Computed values

We ran DFT-PBEsol on CsThS2F (P21/m) and found that its bulk modulus B is 26 GPa.
When ordered Sc0.625Al0.375N (#99) is calculated with DD-RSH-CAM, the computed widest DOS gap near the Fermi level EF is 1.613 eV and the computed energy gap between occupied and unoccupied states is 1.613 eV.
We ran HSE12 on Sr2CaPt7Si2 (#12) and found that its N(E) within ~0.4 eV of EF is 0.259 states/eV per atom.
When Pb substituting for Ta in 1T-TaS2 (P-3m1) (1 in 18) is calculated with optB86b-vdW (remark: doubtful: the cells may differ in a second way, such as a distortion that only some of them made, so their differences needn't come from the stated change), the N(E) within ~0.4 eV of EF is 0.425 states/eV per atom.
When Mn_Pd^0 in MnPdCu4 (#216) (supercell size: 24 atoms) is calculated with DFT-PBEsol, the N(E) within ~0.4 eV of EF is 0.536 states/eV per atom, the spin polarisation in the vicinity of the Fermi level is -26.64 %, the total magnetization of the cell is 20.71 μB and the largest local magnetic moment (spin contribution) is 3.896 μB.
When CoPtCu2 (#119) is calculated with EAM (force field) (remark: without LO-TO splitting), the highest optical phonon frequency at Γ is 275 1/cm.
We ran PBEsol+DMFT on CaCu5-type YFe5 and found that its long-time d-shell moment in the paramagnet (maximum over sites) is 1.752 μB and its largest instantaneous d-shell moment m_inst is 2.337 μB.
We ran DFT (LDA) on Pb_In in La7In (#225) (1-in-4 replacement) and found that its N(E) within ~0.4 eV of EF is 1.333 states/eV per atom.